{"formula": "clean Cu(111)", "case": "reaction Cl* + SiMe3* → SiMe3Cl (ligand's removal by a reducing agent's fragment; following SiMe3Cl → SiMe3* + Cl*; the grafted Si is bonded to three Cu of the surface), surface cell area 0.88 nm²", "xc": "transition-state theory on RPBE//r²SCAN+rVV10", "remark": "not checked against measurements", "log10 of the rate constant of crossing the barrier in s⁻¹ (100 °C)": -0.6, "log10 of the rate constant of crossing the barrier in s⁻¹ (200 °C)": 2.3, "log10 of the rate constant of crossing the barrier in s⁻¹ (300 °C)": 4.1, "log10 of the rate constant of crossing the barrier in s⁻¹ (400 °C)": 5.5}
{"formula": "non-crystalline Al2O3 with 7.2 surface OH groups per square nanometer", "case": "reaction [C4H4N]* + MoCl5 → Cl* + [C4H4N]MoCl4 at a full inhibitor layer of pyrrole (bound by pyrrole + OH* → C4H4N* + H2O; 2.7 per nm²), less one molecule per cell,, 1.11 nm² slab cell, gas phase at 10 Pa", "xc": "transition-state theory on HSE06-D3(BJ)//r²SCAN+rVV10", "remark": "not checked against measurements; from a constrained structure, not a true saddle; one patch of a glass that a learned potential made; the slab has a lower form; with estimated vibrations", "log10 of the reaction probability per collision (400 °C)": 0.0}
{"formula": "amorphous mixed oxide of indium, gallium and zinc in the atomic proportions 5:1:3", "case": "O atom (bonded to 3 In and 1 Ga; to 2 In and 1 Ga without the defect; 2.70 Å from the defect) at an O vacancy (charge +2; the missing O was bonded to 3 In and 1 Ga; nearest metals In at 2.3 Å, In at 2.3 Å, Ga at 2.5 Å, In at 2.6 Å and In at 3.4 Å)", "xc": "r²SCAN", "remark": "such values missed their lab check; a learned potential made the glass", "quadrupole coupling C_Q of ¹⁷O [MHz]": 3.22, "field-gradient asymmetry η": 0.73}
{"formula": "clean C54 TiSi2(001) surface", "case": "surface Si atom (bonded to 2 Si and 4 Ti, and to 2 Si of the adsorbate; 0.1 Å above the adsorbate-free surface's top heavy atom) beside intact adsorbed Si2H6, coverage 0.64 × 10¹⁴ cm⁻²", "xc": "PBEsol ΔSCF on r²SCAN+rVV10 geometries", "remark": "its lab check passed, but had no case like this; the thin slab distorts; the surface is metastable, as it has a lower form; partly dissociated, with a bond stretched by over 18%; at best metastable, as a reacted form is lower", "core-level Si 2p3/2 binding energy (from the Fermi level, calibrated to one measured line) [eV]": 99.66, "core-level Si 2p3/2 binding-energy shift (relative to the substrate's own line) [eV]": 0.50}
{"formula": "180°-twisted (antiparallel) HfS2 bilayer whose stacking slides from AbC AcB to AbC BaC", "case": "strain: +4% biaxial, stacking order: bottom → top, anions: uppercase", "xc": "LDA", "remark": "not checked against measurements", "lattice constant (fixed at the lone layer's with this strain) [Å]": 3.707, "change in the electrostatic potential step (vacuum above minus below) [mV]": -16.6, "switchable 2D polarization (half the magnitude of the change in the vertical dipole per area) [pC/m]": 0.074, "sliding barrier [meV per unit cell]": 11.52, "sliding barrier per area [meV/Å²]": 0.968, "peak interlayer shear stress [MPa]": 229}
{"formula": "gas-phase ion-pair formation e⁻ + MoCl2(OEt) → MoCl(OEt)⁺ + Cl⁻ + e⁻", "xc": "CCSD(T)//ωB97X-D3(BJ)", "remark": "not checked against measurements", "thermochemical threshold energy at 0 K [eV]": 7.93}
{"formula": "surface dissociation step Ti(NH3)Br2* + * → Ti(NH2)Br2* + H* on N/Ti-terminated TiN(100)", "xc": "r²SCAN+rVV10//rev-vdW-DF2", "remark": "the same calculation in rev-vdW-DF2 missed its lab check", "activation barrier from the adsorbed reactant [eV]": 0.59}
{"formula": "gas-phase dissociative ionization e⁻ + Ta(NtBu)(NEtMe)2 → Ta(NtBu)(NEtMe) + NEtMe⁺ (rearranged) + 2 e⁻", "xc": "ωB97M-V//ωB97X-D3(BJ)", "remark": "not checked against measurements", "thermochemical threshold energy at 0 K [eV]": 9.12}
{"formula": "polar orthorhombic (Pca21) ZrO2 with Be on 3.12% of the cation sites and compensating vacancies on 1.56% of the O sites", "case": "film orientation (111), biaxial strain +2%, alloy model: one Zr31BeO63 SQS, domain state: single, tensor axes: 1 = long axis, 3 = P direction from the fluorite reference", "xc": "r²SCAN+rVV10", "remark": "not checked against measurements", "elastic constant C44 [GPa]": 73, "elastic constant C55 [GPa]": 47, "elastic constant C66 [GPa]": 84}
{"formula": "zircon-type hafnium silicate", "case": "V_Si defect, energetically preferred configuration in each charge state", "xc": "HSEsol", "remark": "the supercell may bias an open shell's anisotropy; not checked against measurements", "slope of the formation energy with tensile biaxial strain in the (001) plane (charge -1, Fermi level at the valence band top) [meV/%]": -100, "slope of the formation energy with tensile strain under uniaxial stress along [100] (charge -1, Fermi level at the valence band top, minimum over orientations) [meV/%]": -56, "slope of the formation energy with tensile strain under uniaxial stress along [100] (charge -1, Fermi level at the valence band top, maximum over orientations) [meV/%]": -38}
{"formula": "amorphous In-Ga oxide (In:Ga = 3:1)", "case": "O atom (bonded to 3 In; 2.98 Å from the defect) at interstitial H (charge -1; as a hydroxyl; nearest metals In at 2.5 Å, In at 2.5 Å, In at 2.8 Å, In at 3.0 Å and In at 3.1 Å)", "xc": "HSE06 on r²SCAN geometries", "remark": "such values missed their lab check; a learned potential made the glass; it may ionize in a larger cell; metals trap two of the electrons, and in HSE06 such forms are almost never as stable as charge +1; includes a lasting rearrangement of the glass", "quadrupole coupling C_Q of ¹⁷O [MHz]": 5.01}
{"formula": "amorphous In-Ga-Zn oxide (In:Ga:Zn = 3:1:1)", "case": "O atom (bonded to 3 In and 1 Zn at 2.05 to 2.15 Å), defect-free, quenched sample 1", "xc": "HSE06 on r²SCAN geometries", "remark": "such values missed their lab check; a learned potential made the glass", "quadrupole coupling C_Q of ¹⁷O [MHz]": 3.86}
{"formula": "Ni(C2H3O2)(H2O)5⁺ (aq)", "case": "octahedral, triplet, ligand bound by 1 carboxyl O; ligand, in any protonation state: acetate", "xc": "ωB97M-V/SMD//B3LYP-D4 with no outer waters", "Wiberg bond order from Ni to the ligand's carboxyl O": 0.21, "lowest Wiberg bond order from Ni to water": 0.15, "highest Wiberg bond order from Ni to water": 0.16}
{"formula": "low quartz (silica)", "case": "C_Si-H_i associate, charge -1, C1 symmetry, local vibrational mode: the 2nd highest of 6, a bend or wag of H across its bond to C", "xc": "r²SCAN", "harmonic wavenumber [cm-1]": 1489, "harmonic wavenumber (¹³C in place of ¹²C at the defect's C) [cm-1]": 1486, "harmonic wavenumber (¹⁸O in place of ¹⁶O at an O 1.41 Å from the defect's C) [cm-1]": 1487}
{"formula": "a free-standing (001) film of 6 cation layers cut from α-PbO2-type (Pbcn) TiO2", "case": "indexed on a 4.5 × 5.5 × 4.9 Å cell, bare", "xc": "PBEsol on r²SCAN+rVV10 geometries", "remark": "not checked against measurements", "surface energy (mean of both faces) [J/m2]": 1.20, "magnitude of the difference between its faces' vacuum levels [eV]": 0.00}
{"formula": "intermetallic Li2IrGa", "sg": "F-43m", "xc": "r²SCAN + Boltzmann transport with electron-phonon scattering", "remark": "this method missed its lab check on Hall coefficients for a constant mean free path", "ordinary weak-field Hall coefficient at 295 K (negative if electron-like) [×10⁻¹⁰ m³/C]": 0.784, "phonon-limited Hall mobility at 295 K [cm²/(V s)]": 12}
{"formula": "an O vacancy holding one H in amorphous Ga-Zn oxide (Ga:Zn = 5:1)", "case": "charge -1, with H bonded to Zn at 1.64 Å, Ga at 1.76 Å, and 2.29 Å from the nearest O", "xc": "r²SCAN", "remark": "a learned potential made the glass; this method's wavenumbers just missed their lab check", "highest harmonic wavenumber of H [cm-1]": 1747, "Bader charge of H [e]": -0.47}
{"formula": "gas-phase reaction BCl3(NH2Me) → BCl3 + MeNH2", "xc": "a collision-limit estimate on r²SCAN-D4//PBE0-D3(BJ)", "remark": "not checked against measurements", "log10 of an upper bound on the high-pressure rate constant in s⁻¹ (200 °C)": 5.0, "log10 of an upper bound on the high-pressure rate constant in s⁻¹ (300 °C)": 7.3, "log10 of an upper bound on the high-pressure rate constant in s⁻¹ (400 °C)": 8.9}
{"formula": "monoclinic (P21/c) HfO2 with In on 6.25% of the cation sites and Nb on 6.25% of the cation sites", "case": "stress-free, one quasi-random Hf28In2Nb2O64 cell", "xc": "r²SCAN+rVV10", "effective coordination number of O": 3.4, "mean bond length of O [Å]": 2.123}
{"formula": "hydrogen interstitial close to the amorphous HfO2/amorphous In3GaZn2O8 interface", "case": "distance to interface 1 = 1.7 Å, in a-HfO2, CN(O) = 1 at q = +1, CN(In) = 1 and CN(Zn) = 1 at q = -1", "xc": "HSE", "remark": "one site in one model; shallow levels aren't counted", "stable charge across the gap of amorphous In3GaZn2O8 [e]": 1}
{"formula": "HZO", "sg": "Pc", "case": "Al_Zr-N_O associate, ordered alloy, lowest-energy configuration for each charge state", "xc": "DD-r²SCAN", "remark": "the supercell may bias an open shell's anisotropy; not checked against measurements", "slope of the formation energy with tensile biaxial strain in the (001) plane (charge +1, Fermi level at the valence band top) [meV/%]": 4, "slope of the formation energy with tensile strain under uniaxial stress along [100] (charge +1, Fermi level at the valence band top) [meV/%]": 5}
{"formula": "gas-phase reaction SiCl3Br → SiCl2Br + Cl", "xc": "PBE0-D3(BJ)", "Si-Cl distance to the leaving ligand in the reactant [Å]": 2.024, "total Wiberg-Mayer bond order to the leaving ligand": 0.90, "relaxed force constant of the bond that breaks [N/m]": 304, "Bader charge on the leaving ligand in the reactant [e]": -0.74, "electronic dissociation energy to unrelaxed fragments [kJ/mol]": 444}
{"formula": "the gas-phase dissociative electron attachment e⁻ + SeHBr → SeH⁻ + Br", "xc": "r²SCAN-D4//ωB97X-D3(BJ)", "remark": "not checked against measurements", "thermochemical threshold energy at 0 K [eV]": 0.03}
{"formula": "La-doped 180° (110) domain wall (La on the Hf site) in the polar orthorhombic Pca2_1 phase of Hf0.5Zr0.5O2", "case": "with the tetragonal pattern reversed and the polar layers in register, cations ordered in planes that alternate along c, charge -1, defect at (0.5, 0.5, 0) of the non-polar parent's cell, one defect per 74 Å² of wall, wall moving with oxygen crossing the cation plane", "xc": "r²SCAN+rVV10", "remark": "not checked against measurements; depends on the cell's width; uncorrected for its images' field, which can attract the wall", "barrier for the wall to step through the defect (easier direction) [eV]": 0.141, "barrier for the wall to step through the defect (harder direction) [eV]": 0.646, "highest overall climb for the wall to pass the defect (easier direction) [eV]": 0.615, "highest overall climb for the wall to pass the defect (harder direction) [eV]": 0.695}
{"formula": "magnesium- and hafnium-codoped wurtzite GaN, with 25% and 25% of cation sites occupied, respectively", "case": "no applied stress, one quasirandom Ga24Mg12Hf12N48 supercell, single-domain homogeneous reversal by way of the h-BN-type structure", "xc": "GGA-PBEsol", "remark": "not checked against measurements", "switching barrier [meV per formula unit]": 102.4, "energy of the reversed state relative to the start, with the dopants left in place [meV per formula unit]": -2.2, "spontaneous polarization (half the charge switched along c) [μC/cm²]": 109.4}
{"formula": "gas-phase dissociative ionization e⁻ + MgCl(OiPr) → MgCl⁺ + OiPr + 2 e⁻", "xc": "B2GP-PLYP-D3(BJ)//ωB97X-D3(BJ)", "remark": "not checked against measurements", "thermochemical threshold energy at 0 K [eV]": 11.87}
{"formula": "Ru substituting for Al at the Σ7 (321)[-111] symmetric tilt grain boundary in CsCl-type RuAl", "case": "substituting for Al 2.2 Å from the boundary plane, one antisite atom per 1.00 nm²", "xc": "r²SCAN", "remark": "not checked against measurements", "segregation energy from a substitutional site in bulk RuAl (negative if bound) [eV]": 0.07}
{"formula": "amorphous InGaZnO4", "case": "Zn atom (neighbours O at 1.89, 2.06, 2.07, 2.07 and 2.31 Å; nearest metal In at 2.98 Å; 3.09 Å from the defect) at interstitial H (charge +1; as a hydroxyl; nearest metals Zn at 2.3 Å, In at 2.5 Å, Zn at 2.6 Å, Ga at 2.6 Å and Zn at 2.8 Å)", "xc": "LAK on r²SCAN geometries", "remark": "such values missed their lab check; a learned potential made the glass", "quadrupole coupling C_Q of ⁶⁷Zn [MHz]": -17.1, "field-gradient asymmetry η": 0.34}
{"formula": "zirconium tin nitride (Zr5Sn3N)", "sg": "P63/mcm", "case": "crystal structure from r2SCAN", "xc": "r²SCAN + SOC", "mean Fermi velocity [×10⁵ m/s]": 3.22}
{"formula": "clean Co(0001)", "case": "tricarbonyl(trimethylenemethane)ruthenium adsorbed on a full inhibitor layer of aniline (bound by aniline → C6H6N* + ½ H2; 2.0 per nm²), less one molecule per cell,, 1.47 nm² surface unit cell", "xc": "transition-state theory on rev-vdW-DF2//r²SCAN+rVV10", "remark": "not checked against measurements; with estimated vibrations", "Arrhenius activation energy of molecular desorption (250 °C) [eV]": 0.68, "log10 of the rate constant of molecular desorption in s⁻¹ (150 °C)": 10.0, "log10 of the rate constant of molecular desorption in s⁻¹ (250 °C)": 11.6, "log10 of the rate constant of molecular desorption in s⁻¹ (350 °C)": 12.6}
{"formula": "sulfur substituted for silicon at the coincidence interface between silicon-terminated CoSi2(111) and tantalum-terminated WC-structured TaN(0001)", "case": "Γ = 1/0.86 atoms/nm², 7:12 interface supercell, twisted by 10.9°, TaN lattice strained -2.2% and -2.2%", "xc": "r²SCAN", "remark": "not checked against measurements; an idealized interface, with no sites tried inside the TaN", "segregation energy from a substitutional site in bulk CoSi2 (negative if bound) (most stable site) [eV]": -1.04}
{"formula": "gaseous FeCl(CO)3", "case": "name: tricarbonylchloroiron", "xc": "PBE0-D3(BJ)//ωB97X-D3(BJ)", "remark": "not checked against measurements", "anion vertical detachment energy [eV]": 3.26}